Computed values

At the GGA-PBE level, trigonal ordered Ge0.5Si0.5O2 (#164) shows a volumetric mass density of 2.370 g/cm³, an avg. NN distance r_NN of 1.661 Å, a unit-cell parameter a of 5.442 Å, a unit-cell parameter c of 8.999 Å and an average distance from the Ge site to its 4 nearest neighbors of 1.711 Å.